Calculated properties

a mean-field microkinetic model on optB88-vdW//rev-vdW-DF2 (worse than guessing on published processes) run on three-step CpNi(allyl)/O₃/H₂ thermal ALD process for Ni on a Ni(111) surface, doses: 10 Pa for 2 s then 100 Pa for 10 s then 100 Pa for 10 s, with 5 s purges (remark: this model missed its lab check; the model has no sink for the precursor's carbon, so any that stays limits growth; self-limited growth) finished: net Ni atom uptake per ALD cycle at 300 °C = 2.1 atoms/nm², net Ni atom uptake per ALD cycle at 400 °C = 2.1 atoms/nm²
a mean-field microkinetic model on r2SCAN+rVV10//rev-vdW-DF2 (worse than guessing on published processes) run on thermal ALD of NiSi on Ni/Si-terminated NiSi(010) (axes b < a < c) from Ni(acac)2, then Si3H8, doses: 10 Pa for 2 s then 100 Pa for 10 s, with 5 s purges, acac: acetylacetonate (remark: this model missed its lab check; the precursor already loosens a ligand as it lands; the model has no sink for the precursor's carbon, so any that stays limits growth; saturation is unsure, as dense layers rebuild the surface; no growth of NiSi, with solid SiO2 favoured; that may be false, as this functional puts deposition too far uphill) finished: net Ni atom uptake per ALD cycle at 100 °C = 0.00 atoms/nm², net Si atom uptake per ALD cycle at 100 °C = 0.00 atoms/nm², net Ni atom uptake per ALD cycle at 200 °C = 0.00 atoms/nm², net Si atom uptake per ALD cycle at 200 °C = 0.00 atoms/nm², net Ni atom uptake per ALD cycle at 400 °C = 0.00 atoms/nm², net Si atom uptake per ALD cycle at 400 °C = 0.00 atoms/nm²